Calculated properties

Pb3CdSSe3 (space group Imm2), (001) in-plane biaxial strain of +0.5% / rVV10 (remark: without LO-TO splitting) / highest zone-center phonon 203 cm-1
NbPd2Al (space group P4/mmm), 8 GPa / MACE-MPA-0 (machine-learned potential) (remark: without LO-TO splitting) / highest zone-center phonon 328 cm-1
BaTa2F6 (space group P-31m), in the BaV2F6 lattice / DFT-r2SCAN (remark: without LO-TO splitting) / highest zone-center phonon 442 cm-1
PtPd6Cu (space group Fm-3m) / DFT-PBEsol (remark: without LO-TO splitting) / highest zone-center phonon 251 cm-1
HfMoSi (space group Fmmm) / DFT-PBEsol (remark: without LO-TO splitting) / highest zone-center phonon 432 cm-1
Ru5Ni (space group P4/mmm) / DFT-PBEsol (remark: without LO-TO splitting) / highest zone-center phonon 253 cm-1
YAuSTe (space group R-3m) / rVV10 (remark: without LO-TO splitting) / highest zone-center phonon 270 cm-1
PdCdF6 (space group R-3) / PET-OMAD-S (machine-learned potential) (remark: without LO-TO splitting) / highest zone-center phonon 574 cm-1
Cd2Fe3Si (space group R-3m), (0001) in-plane biaxial strain of +0.8% / SevenNet-0 (machine-learned potential) (remark: without LO-TO splitting) / highest zone-center phonon 385 cm-1
CaZn2S2Te (space group P3m1) / PET-MAD-S 1.6+D3(BJ) (machine-learned potential) (remark: without LO-TO splitting) / highest zone-center phonon 327 cm-1
HfAlC2 (space group P4/mmm), +2.4% [001] uniaxial strain, lateral dimensions fixed / DFT-HSE06 (remark: without LO-TO splitting) / highest zone-center phonon 605 cm-1
MgZn8 (space group I4/mmm) / GAM (remark: without LO-TO splitting) / highest zone-center phonon 260 cm-1
Li3SbTe4 (space group I-42m) / r2SCAN+D3(BJ)-ATM (remark: without LO-TO splitting) / highest zone-center phonon 355 cm-1
PbCu2O3 (space group Cmmm) / HSE12 (remark: without LO-TO splitting) / highest zone-center phonon 593 cm-1
Sc3O (space group P6_322) / SevenNet-0 (machine-learned potential) (remark: without LO-TO splitting) / highest zone-center phonon 265 cm-1
Si (space group Ia-3), +3% uniaxial strain along [001], other dimensions held / SG4 (remark: doubtful: differences from other cells or methods may come from unequal k-meshes, smearings or other settings; without LO-TO splitting) / highest zone-center phonon 453 cm-1 [experimental value: unstrained Si (Fd-3m): highest zone-centre phonon = 520 cm⁻¹ (Raman scattering)]
Tl4SbBi3 (space group P-43m) / DFT-r2SCAN (remark: without LO-TO splitting) / highest zone-center phonon 129 cm-1
Au2LiZn4 (space group R-3m) / DFT-PBEsol (remark: without LO-TO splitting) / highest zone-center phonon 373 cm-1
V3Mo2 (space group R-3m), ε_[0001] = -2.25%, uniaxial / DFT-PBEsol (remark: without LO-TO splitting) / highest zone-center phonon 278 cm-1
Mn6InGaC2 (space group Fm-3m), ε_[001] = -2%, uniaxial / PET-OMat-S (machine-learned potential) (remark: without LO-TO splitting) / highest zone-center phonon 716 cm-1
Fe3GaAl2 (space group P4/mmm) / DFT-r2SCAN (remark: doubtful: it relaxed to a cell whose proportions differ from the given one's by over 8%; without LO-TO splitting) / highest zone-center phonon 370 cm-1
Sc3SeS (space group P2/m) / DFT-PBEsol (remark: without LO-TO splitting) / highest zone-center phonon 325 cm-1
ScPt2Zn (space group I4/mmm), ε_[100] = -0.75%, uniaxial / DFT-HSE06 (remark: without LO-TO splitting) / highest zone-center phonon 274 cm-1
K2ThCu2S4 (space group C2/m), at 1.5 GPa / DFT-r2SCAN (remark: without LO-TO splitting) / highest zone-center phonon 318 cm-1